Experiment gives MnSe2 (P-3m1) a saturation moment per atom of 1.3 μB (monolayer, film, approximate, MBE-grown on GaSe-seeded GaAs).
Task: estimate the LDA result for 1T-manganese diselenide (+2.25% biaxial strain in the (0001) plane).
Answer: magnetic moment 0.95 μB per atom

Task: estimate the HSE06 result for Co3PtGe2 (P4mm, No. 99).
Answer: magnetic moment 0.85 μB per atom

Q: What does optB88-vdW give for TlRuBa2O6 (Fm-3m, No. 225) (remark: not the ground state)?
A: The magnetic moment is 0.29 μB per atom.

Q: What does WC give for FeGaCu2Te4 (I-4, No. 82)?
A: The magnetic moment is 0.46 μB per atom.